First-principles data

ordered Hf$_{0.5}$Zr$_{0.5}$ (space group P$\bar{6}$m2), neutral Zr vacancy (V$_{\mathrm{Zr}}$), supercell size: 36 atoms
functional: PBEsol
electronic density of states near the Fermi level (within about 0.4 eV): 0.985 states/eV per atom

Ti1 Y1 Zr2 (space group P3m1), Zr-site Lu (Lu$_{\mathrm{Zr}}$) (site 2 of 6), doped with 16.7% lutetium
functional: revPBE
electronic density of states near the Fermi level (within about 0.4 eV): 1.330 states/eV per atom

Ag1 Sc1, thin (110)-oriented layer, about 10 Å thick, with lithium in place of the outermost scandium
functional: r2SCAN+rVV10
electronic density of states near the Fermi level (within about 0.2 eV): 0.469 states/eV per atom

ordered InTe$_{0.5}$Se$_{0.25}$S$_{0.25}$, free-standing 2D crystal
functional: PBE
unit-cell edge length a: 4.202 Å
cell parameter along the b axis: 7.233 Å
mean distance to the closest neighbouring atom: 2.688 Å
out-of-plane distance between the outermost atoms: 5.753 Å
average distance between In and its 4 nearest neighbours: 2.770 Å

cristobalite-like GeSe$_2$ (space group I$\bar{4}$2d), Ge-site Al (Al$_{\mathrm{Ge}}$), doped with 10% aluminum
functional: optB88-vdW
computed widest DOS gap near the Fermi level E$_F$: 1.256 eV
computed energy of the lowest unoccupied state relative to the highest occupied state: 0.000 eV
experiment: undoped GeSe2 (amorphous): optical gap = 2.2 eV (optical absorption)

KF (space group Fm-3m), (001) surface, 8.1 Å film
functional: PBE
conduction band minimum below the vacuum level: 0.86 eV

ordered SnS$_{0.5}$Se$_{0.5}$ (space group Amm2), free-standing 2D crystal, 2L
functional: rev-vdW-DF2
remark: doubtful
ionization energy: 4.51 eV

CoPtGe2 (space group Pmn21), (100) surface, 5.4 Å film
functional: r2SCAN+rVV10
electronic density of states near the Fermi level (within about 0.2 eV): 0.660 states/eV per atom

hexagonal close-packed Ti, neutral O interstitial (O$_{\mathrm{i}}$), 36-atom supercell, referenced to the pure elements
functional: PBEsol
E$_{form}$: -5.93 eV

C1 Si3 (space group Pmn2$_1$), C-site B (B$_{\mathrm{C}}$), 1-in-8 replacement
functional: PBEsol
electronic density of states near the Fermi level (within about 0.4 eV): 0.138 states/eV per atom

(010)-oriented Ge1 Si5 W3 surface (space group Fmm2), d$_{slab}$ = 20.7 Å
functional: PBE
mean distance to the closest neighbouring atom: 2.576 Å
film thickness (nucleus to nucleus): 18.59 Å
minimum interatomic distance: 2.515 Å

Se4 Ta1 Te4 V1 (space group P2)
functional: TPSS
magnetic moment: 0.07 μB/atom

Mo1 S5 Se1 W2 (space group Cm)
functional: PBE+D3(BJ)
E$_{form}$: -0.91 eV/atom

Al4 Ga1 In1 Se4 Te2, free-standing 2D crystal
functional: PBEsol
remark: doubtful
conduction band minimum below the vacuum level: 3.85 eV

(010)-oriented Al2 As5 B1 In2 surface (space group Cm), d$_{slab}$ = 7.9 Å
functional: PBEsol
conduction band minimum below the vacuum level: 4.33 eV

chalcopyrite ZnSnP$_2$, neutral Zn-on-P antisite defect (Zn$_{\mathrm{P}}$), supercell size: 32 atoms
functional: PBEsol
computed energy of the lowest unoccupied state relative to the highest occupied state: 0.000 eV

Al2 In1 N3 (space group P3m1), neutral Al vacancy (V$_{\mathrm{Al}}$) (site 3 of 4), 36-atom supercell, referenced to the pure elements
functional: PET-OMat-S (machine-learned potential)
E$_{form}$: 8.00 eV

B1 N1 (space group Fmm2), free-standing 2D crystal, 1-layer slab
functional: PBE
remark: doubtful: it includes the strain energy of another functional's geometry
E$_{form}$: -1.28 eV/atom

Ge1 O6 Si2 (space group C2), Ge-site Al (Al$_{\mathrm{Ge}}$), doped with 25% aluminum
functional: PBE
unit-cell edge length a: 8.899 Å
cell parameter along the b axis: 5.013 Å
c lattice constant: 5.586 Å
avg. dopant–NN distance (4 neighbors): 1.757 Å
change in average atomic volume: 1.643 %

YSbI6 (space group R3), sheet, 1 layer
functional: HSE06@PBE
computed band gap E$_g$: 3.47 eV

Hf1 O8 Si2 Sn1 (space group I$\bar{4}$m2), neutral Si-on-Sn antisite defect (Si$_{\mathrm{Sn}}$), 48-atom supercell, referenced to the pure elements
functional: SevenNet-l3i5+D3(BJ) (machine-learned potential)
E$_{form}$: -0.27 eV

Ru2 Si2 Y1 (space group I4/mmm), neutral Si vacancy (V$_{\mathrm{Si}}$), supercell size: 25 atoms
functional: PBEsol
electronic density of states near the Fermi level (within about 0.4 eV): 0.670 states/eV per atom

(010)-oriented marcasite-type CrSb$_2$ surface, d$_{slab}$ = 6.9 Å
functional: r2SCAN
remark: not the ground state; doubtful: it includes the strain energy of another functional's geometry
surface energy σ: 0.74 J m⁻²

(001)-oriented B1 HfC surface, d$_{slab}$ = 4.7 Å
functional: PBE+SOC
remark: doubtful
electronic density of states near the Fermi level (within about 0.2 eV): 0.127 states/eV per atom